Calculated properties

initially bare amorphous HfO2, then modified (added HBr: 10.0 per nm²), recoil ejection of H3O from the surface, kick along the outward normal to the group H3O as a whole, which has no covalent bonds to the surface and whose O lies 1.36 Å below the highest atom, 1.19 nm² cell at 0 K, one trajectory after a recoil of 6.074 eV; r2SCAN molecular dynamics (remark: a learned potential made the glass); potential energy change at 6.65 fs 0.22 eV; potential energy change at 13.52 fs 0.54 eV; potential energy change at 20.25 fs 0.75 eV; potential energy change at 26.98 fs 0.92 eV; potential energy change at 34.29 fs 1.18 eV; potential energy change at 41.39 fs 1.55 eV
Si(100)-(2×1), with one H on each dimer atom, after adding 5.1 HF per nm², one impact of a neutral 25 eV Ar atom, incident along the normal, on a line that passes 1.55 Å from F 0.4 Å above the top and 1.44 Å from Si 0.5 Å below the top, slab at 0 K, depths below the host's highest atom, negative above it; r2SCAN molecular dynamics (remark: one trajectory, not a mean); potential energy change at 32.3 fs 5.50 eV; potential energy change at 39.9 fs 7.62 eV; potential energy change at 93.1 fs 11.35 eV; potential energy change at 201.8 fs 15.25 eV; potential energy change at 327.3 fs 10.91 eV; potential energy change at 423.6 fs 8.68 eV